DFT results

Crystal & Symmetry & Case & Method & Remark & Result \\
\hline
pair of neutral Zn atoms in vacuum & - & lowest-energy electronic solution found, vs. two non-interacting atoms & scalar-relativistic LDA & not checked against measurements & E_int at R = 0.6 Å 770.2 eV; E_int at R = 0.7 Å 451.9 eV; E_int at R = 0.8 Å 269.7 eV; E_int at R = 0.9 Å 164.9 eV; E_int at R = 1 Å 100.6 eV; E_int at R = 1.1 Å 61.75 eV \\
Ca₄Ti₃O₁₀ (Ruddlesden-Popper) & - & fully relaxed, space group P21/c, axes of the ideal Ruddlesden-Popper cell with a ≤ b & LDA & the same calculation in r2SCAN+rVV10 missed its lab check; the Ruddlesden-Popper cell can't hold tilts that may lower it & polar soft-mode frequency ωSM along a 122 cm⁻¹; soft phonon frequency for polarization along b 122 cm⁻¹; frequency of the c-polarised soft phonon 235 cm⁻¹; proportion of the ionic dielectric response along a arising from the soft phonon 0.25; relative weight of the soft mode in the phonon part of the permittivity (E ∥ b) 0.25; soft-mode share of the c-axis lattice permittivity 0.24 \\
2H-aluminum nitride & - & substitutional Ru on the Al site, lowest formation energy configuration for each q & HSE06 & not checked against measurements & Fermi level above EV at which the stable charge state changes between +1 and 0, for a hydrostatic volume change of -1.5% 2.793 eV; Fermi level above EV at which the stable charge state changes between +1 and 0, for a hydrostatic volume change of +1.5% 2.758 eV; defect level E(+1/0) − Ev, (001) biaxial strain of -2% 3.080 eV; defect level E(+1/0) − Ev, (001) biaxial strain of +2% 2.469 eV; CTL (+1/0) from the valence band edge at -1% strain, [100] uniaxial loading, most favourable orientation 2.797 eV; CTL (+1/0) from the valence band edge at +1% strain, [100] uniaxial loading, most favourable orientation 2.681 eV \\
clean (110) facet of W & - & reaction MoOCl4 → MoOCl3* + Cl* at a full inhibitor layer of bis(dimethylamino)dimethylsilane (bound by SiMe2(NMe2)2 → SiC4H12N* + C2H6N*; 1.3 per nm²), less one molecule per cell,, A = 1.48 nm², P = 10 Pa & transition-state theory on rev-vdW-DF2//r²SCAN+rVV10 & not checked against measurements; an upper limit; with estimated vibrations & log10 γ (γ = reaction probability per collision) at 400 °C 0.0 \\
gaseous SiCl3SiCl2SiCl2 & - & - & ωB97M-V//ωB97X-D3(BJ) & not checked against measurements & AIE (cation rearranges) 6.86 eV \\
the gas-phase dissociative ionization e⁻ + InH2Et → InHEt⁺ + H + 2 e⁻ & - & - & ωB97M-V//ωB97X-D3(BJ) & not checked against measurements & thermodynamic threshold (T = 0 K) 9.16 eV \\
diamond cubic silicon & Fd3̄m & pair made of a substitutional Ga dopant and a substitutional Zn dopant, charge 0, spin 1/2, about Cs symmetry, nucleus: Si with 4 Si at 2.35 to 2.36 Å, 3.8 Å from the atom with the most spin, mean of 2 alike & PBEsol on HSE06 geometries & probably depends on the cell's size; the isotropic part lacks core polarization & isotropic ²⁹Si hyperfine parameter A_iso -5.34 MHz; anisotropic ²⁹Si hyperfine constant b (A∥ = a + 2b) -2.97 MHz \\
a-InGaZnO (In:Ga:Zn = 1:3:2) & - & O atom (bonded to 1 In and 2 Ga; 3.98 Å from the defect) at an O vacancy (charge +2; the missing O was bonded to 2 In, 1 Ga and 1 Zn; nearest metals In at 2.1 Å, Ga at 2.2 Å, Zn at 2.5 Å, Zn at 3.6 Å and In at 3.6 Å) & HSE06 on r²SCAN geometries & such values missed their lab check; a learned potential made the glass & ¹⁷O C_Q 4.36 MHz \\
C-doped t-Hf₀.₅Zr₀.₅O₂ (P42/nmc, 6.25% C on cation sites) & - & 0 GPa, Hf₁₅Zr₁₅C₂O₆₄ quasirandom supercell, single configuration & LDA & the same calculation in r2SCAN+rVV10 missed its lab check; the tetragonal cell is distorted, and is tetragonal only on average & energy referenced to the polar Pca21 structure 10.0 meV per formula unit \\
dissociation of adsorbed CH₃N(C)CH₂ into adsorbed CH₃N(C)CH and H on Rh(111) & - & - & harmonic transition-state theory on rev-vdW-DF2 & this method missed its lab check on barriers & log10 of the forward rate constant in s⁻¹ at 200 °C 6.9; log10 of the forward rate constant in s⁻¹ at 300 °C 8.1; log10 of the forward rate constant in s⁻¹ at 400 °C 9.0; log10 of the reverse reaction rate per site in s⁻¹ at unit coverages and 300 °C 7.8 \\
conversion of adsorbed MoO(NH₃)Cl₂ to adsorbed MoO(HCl)(NH₂)Cl on Mo/N-terminated β-Mo₂N(001) & - & - & harmonic transition-state theory on optB88-vdW//rev-vdW-DF2 & the same calculation in rev-vdW-DF2 missed its lab check on barriers; only an estimate, as no saddle converged & log10 of the forward rate constant in s⁻¹ at 200 °C -7.0; log10 of the forward rate constant in s⁻¹ at 300 °C -3.5; log10 of the forward rate constant in s⁻¹ at 400 °C -1.1; log10 of the reverse rate constant in s⁻¹ at 300 °C 8.1 \\
α-cristobalite SiO2(101) with 4.9 single silanols per nm² & - & C atom (in C9H24HfN3; bonded to 2 H, N and C; one of 3 alike) of the adsorbed product of the step O-H* + Hf(NEtMe)4 → O-Hf(NEtMe)3* + HNEtMe, coverage 0.61 per nm² & r²SCAN+rVV10 & the product may have lower forms & C-H bond distance 1.10 angstrom; C-N bond distance 1.45 angstrom; d(C–C) 1.52 angstrom; vertical offset Δz from the highest non-H atom of the pre-adsorption surface 2.6 angstrom \\
(213̄0) 180° domain wall in wurtzite MgSe & - & IDB* with kinks 2.5 u.c. apart, migration step = shift of the existing kinks, +3% biaxial strain ⊥ c & HSE06 on r²SCAN+rVV10 geometries & not checked against measurements; small changes of the gap are unreliable & calculated VBM–CBM gap (of a single domain, on the supercell's k-mesh) 3.24 eV; calculated VBM–CBM gap (with the walls, on the supercell's k-mesh) 3.21 eV; VBM shift relative to a single domain 0.04 eV; conduction band edge energy referenced to the single-domain conduction band edge 0.01 eV \\
P21/c ZrO₂ with 6.25% of the cations replaced by Sr, charge-balanced by O vacancies at 3.12% site concentration & - & polar-phase (001) in-plane lattice, ε∥ = 0%, this phase in its lowest-energy epitaxial orientation, single quasirandom Zr₃₀Sr₂O₆₂ supercell & r²SCAN+rVV10 & - & density (ρ) 5.739 g/cc; effective polar phonon wavenumber 336 cm⁻¹ \\
amorphous TiO2 with 4.1 OH per nm² & - & reaction MoCl5 → MoCl4* + Cl* at a full inhibitor layer of trimethoxy(propyl)silane (bound by Si(nPr)(OMe)3 + H* → SiC5H13O2* + CH4O; 2.0 per nm²), 1.46 nm² cell & r²SCAN+rVV10 & not checked against measurements; one patch of a glass that a learned potential made & energy of the adsorbed products relative to the separated reactants -1.45 eV \\
SiCl* + * → Cl* + Si* on Mo(110), with * a surface site & - & - & harmonic transition-state theory on rev-vdW-DF2 & this method missed its lab check on barriers; the saddle is mainly another motion than the bond's breaking & log10 of the forward rate constant in s⁻¹ at 200 °C 8.4; log10 of the forward rate constant in s⁻¹ at 300 °C 9.0; log10 of the forward rate constant in s⁻¹ at 400 °C 9.5; log10 of the reverse reaction rate per site in s⁻¹ at unit coverages and 300 °C 2.1 \\